First-principles data

r2SCAN meta-GGA predicts that MoGa in P4/nmm (remark: metallic, and in good metals electrons carry most of the heat) has a bulk over shear modulus of 1.88, a longitudinal sound speed of 5.88 km/s, a transverse sound speed of 3.28 km/s, a mean sound speed of 3.65 km/s, a Debye temperature of 438 K and a minimum lattice thermal conductivity of 1.1 W/(m K).